Simulation summary

At the PBEsol+U level, Cs2NiO2 (I4/mmm) shows a magnetic moment per atom of 0.40 μB/atom. According to DFT-r2SCAN, L12 Pd3Fe has a magnetic moment per atom of 1.10 μB/atom. In experiments on it, the saturation moment per atom is 1.09 μB (Cu3Au type, 0 K, ordered state). At the LDA (VWN) level, MnPt (No. 221) (lattice parameters set to NiMn values) shows a magnetic moment per atom of 1.91 μB/atom. At the PBEsol+U level, NdSeF (No. 67) (lattice parameters set to NdTeF values) shows a magnetic moment per atom of 0.00 μB/atom. According to HISS, PtV2S2Se4 (No. 156) has a magnetic moment per atom of 0.29 μB/atom. At the LDA+U level, NiPdF6 (No. 148) shows a magnetic moment per atom of 0.25 μB/atom. As measured, it has a saturation moment per atom of 0.177 μB (LiSbF6 type, 4.2 K, magnetization vs 1/H). At the vdW-DF-cx+U level, AgPt2Pd2Eu (No. 44) shows a magnetic moment per atom of 1.16 μB/atom. At the DFT (LDA) level, Al3Cu2Ti3 (No. 156) shows a magnetic moment per atom of 0.00 μB/atom. According to TM, AuFe4Ti (No. 216) (remark: doubtful) has a magnetic moment per atom of 1.36 μB/atom. At the PBEsol+SOC level, Tl2MoNaF6 (No. 225) (+2% (111) biaxial strain) shows a magnetic moment per atom of 0.30 μB/atom. According to MS2, AlTiIrNb (No. 216) (remark: not the ground state) has a magnetic moment per atom of 0.69 μB/atom. At the TASK level, VHf2S3Se3 (P3m1) shows a magnetic moment per atom of 0.12 μB/atom. According to rVV10+U, Fe2La (No. 227) has a magnetic moment per atom of 1.18 μB/atom. According to mBEEF, L12 Mn3Ge (No. 221) ((001) biaxial strain, ε∥ = +2%, ε⊥ = 0) (remark: doubtful: the cells may be in different spin or electronic states, so their differences needn't come from the stated change) has a magnetic moment per atom of 2.17 μB/atom. In the lab, unstrained Mn3Ge (D0_22, I4/mmm) shows a saturation moment per atom of 0.23 μB (298 K, composition Mn3.4Ge). At the BEEF-vdW level, Ni3PtFeMn (No. 99) shows a magnetic moment per atom of 1.38 μB/atom. According to DFT-HSE06, InVF3 (No. 221) has a magnetic moment per atom of 0.00 μB/atom. At the DFT (LDA) level, ordered Mn2FeGe0.5Si0.5 (No. 115) (at a pressure of 16 GPa) (remark: doubtful) shows a magnetic moment per atom of 0.51 μB/atom. At the SCAN level, Co3TaS4 (No. 215) (remark: not the ground state) shows a magnetic moment per atom of 0.75 μB/atom. At the MS-PBEl level, L12 Ni3Cr (+2% [001] uniaxial strain, lateral dimensions fixed) shows a magnetic moment per atom of 0.55 μB/atom. At the DFT-PBEsol level, PdCo3Ni2 (No. 187) (-1.5% (11-20) biaxial strain) shows a magnetic moment per atom of 1.14 μB/atom. At the r2SCAN+rVV10 level, Ni4CoMn (No. 47) shows a magnetic moment per atom of 1.36 μB/atom. At the DFT (LDA) level, FeFrF6 (No. 166) shows a magnetic moment per atom of 0.38 μB/atom. According to DFT-HSE06, FeGa2Te4 (P-42m) (-2.4% uniaxial strain along [001]) (remark: not the ground state) has a magnetic moment per atom of 0.57 μB/atom. At the PBEsol+SOC level, NiO (No. 166) (under uniaxial strain of -2% in the [1-100] direction) shows a magnetic moment per atom of 0.00 μB/atom.